[one-shot HSE06 on r2SCAN+rVV10 orbitals and geometries] 7-cation-layer free-standing (0001) slab of hexagonal wurtzite ZnO (P63mc), 2×2 cell, with 2 × (OH⁻ added on the positive face and H⁺ added on the negative face), doped with 1 Ga for Zn and 1 N for O per 36 Å² cell, dopants in the middle layers (remark: not checked against measurements; sensitive to the arrangement of H; the k-mesh can miss a band edge): ionisation energy (polarization's positive face) = 4.75 eV, ionisation energy (polarization's negative face) = 5.40 eV, electron affinity (polarization's positive face) = 2.55 eV, electron affinity (polarization's negative face) = 3.20 eV, calculated band gap (counting any surface states) = 2.2 eV
[r²SCAN] zinc-blende ZnSe [F-43m], Pb incorporated on the Zn sublattice, N↑ − N↓ equivalent to 1 μB at q = +1 and 0 μB at q = 0 (remark: this method missed its lab check): transition level above valence band (+1/0) = 0.56 eV, transition level below conduction band (+1/0) = 1.31 eV
[a mean-field microkinetic model on optB88-vdW//rev-vdW-DF2 (worse than guessing on published processes)] thermal ALD of CoAl on Al/Co-terminated CoAl(110) from CoCp(CO)2, then AlH3(N(CH3)3), doses: 10 Pa for 2 s then 100 Pa for 10 s, with 5 s purges (remark: this model missed its lab check; the model has no sink for the precursor's carbon, so any that stays limits growth; the cycles deposit an excess of the co-reactant's metal, off the film's composition, with solid C favoured; the co-reactant alone keeps depositing its own metal; the cycles swing, perhaps falsely, and their mean is taken): net Co growth per cycle (400 °C) = 0.90 atoms/nm²
[r²SCAN] beta-Ga2O3 [C2/m], N on O's site, charge +1, at a 3-fold site of O, Cs symmetry: bond length N-O (at the defect) = 1.559 Å, net spin moment = 0 μB
[r²SCAN] 2H-tungsten(IV) sulfide [P63/mmc], N-N pair (N_S–N_S), 2H polytype, at the measured lattice, charge 0, Cs symmetry, local vibrational mode: the highest of 8, shared by the defect's N and N: share of the mode's kinetic energy (on the other of the defect's two N) = 0.47, share of the mode's kinetic energy (on one of the defect's two N) = 0.45, angle of the motion from the c axis (for the other of the defect's two N) = 19 degrees
[RPBE ΔSCF on r2SCAN+rVV10 geometries] Ru(0001) surface with a 1/4 ML p(2×2) oxygen adlayer in hcp hollow sites, F atom (in F5W; bonded to W, and to Ru of the surface; one of 2 alike) of the adsorbed product of the step WF6 → WF5* + F*, adsorbed at a surface density of 0.99 × 10¹⁴ per cm² (remark: not checked against measurements; the product may have lower forms): core-level F 1s binding-energy shift (relative to F bonded to W in gaseous WF6, after adding the adsorbate-free surface's work function) = -3.52 eV
[LAK on r2SCAN geometries] amorphous In-Ga-Zn oxide (In:Ga:Zn = 4:1:1), O atom (bonded to 4 In; 3.43 Å from the defect) at an O vacancy holding one H (charge -1; as H on metal; the missing O was bonded to 3 In; nearest metals In at 1.4 Å, In at 2.2 Å, In at 2.6 Å, In at 3.6 Å and Ga at 3.8 Å) (remark: such values missed their lab check; a learned potential made the glass; metals trap two of the electrons, and in HSE06 such forms are almost never as stable as charge +1; includes a lasting rearrangement of the glass): quadrupole coupling C_Q of ¹⁷O = -1.19 MHz
[HSE06-D3(BJ)//r2SCAN+rVV10] bare (110) surface of GaSb, etch step SF4(g) → F (on 1 Ga) + SF3 (on 1 Sb) (SF4 breaking its S-F bond), computational cell spanning 1.58 nm² in the surface plane (remark: not checked against measurements): reaction energy (from the separated reactants to the product) = -0.62 eV